DFT results

[r2SCAN+rVV10] SbScSnTe4 (R3m, No. 160): formation energy per atom = -0.62 eV atom⁻¹
[PET-OMat-S (machine-learned potential)] Al3Cu2Y (P6/mmm, No. 191): lowest optical phonon frequency at Γ (imaginary shown as negative) = 124.0 cm^-1
[PBEsol] CrMn2Pt (P4/mmm) (remark: doubtful): density of states within about 0.2 eV of the Fermi energy = 0.876 states/eV per atom, average band velocity magnitude at EF = 3.480 10⁵ m/s, spin polarisation near the Fermi level = -39.57 %, GH = 136.7 GPa, E_Hill = 328.4 GPa, elastic constant C11 = 284.6 GPa
[HSE06] Ga3LaRu2 (P6/mmm, No. 191): density of states within about 0.2 eV of the Fermi energy = 0.534 states/eV per atom
[HSE06] Ta2WMoP4 (Amm2): density of states within about 0.2 eV of the Fermi energy = 0.294 states/eV per atom
[SevenNet-0 (machine-learned potential)] AlCu2Ru (F-43m, No. 216): lowest optical phonon frequency at Γ (imaginary shown as negative) = 150.7 cm^-1
[HSE03] HfV4W (F-43m, No. 216): density of states within about 0.2 eV of the Fermi energy = 1.307 states/eV per atom
[LDA] Ca4HIN2 (R-3m, No. 166): lowest optical phonon frequency at Γ (imaginary shown as negative) = 67.12 cm^-1